extra H atom at an interstitial site near the amorphous HfO<sub>2</sub>/amorphous Al<sub>2</sub>O<sub>3</sub> interface, 5.8 Å into the amorphous HfO2 from interface 1, bonded to 1 O at charge +1, bonded to 3 Hf at charge -1 by HSE06 (remark: one site in one model; a metastable level; the H stays a proton, with its electrons on the stack's own atoms; this method missed its lab check) => charge transition level above the a-HfO<sub>2</sub> VBM for 0 → +1, at the fixed geometry of the initial charge state 3.72 eV, relaxation energy after the vertical transition from charge 0 to +1 1.14 eV, ΔQ (+1/0) 5.8 amu^½ Å